lead cadmium iodide PbCdI4 (R-3m) | LDA | lowest optical phonon frequency at Γ (imaginary shown as negative) 16.09 cm⁻¹
rubidium nickel chloride RbNiCl3 (P63/mmc), -0.75% biaxial strain in the (0001) plane | SevenNet-l3i5 (machine-learned potential) | lowest optical phonon frequency at Γ (imaginary shown as negative) 40.71 cm⁻¹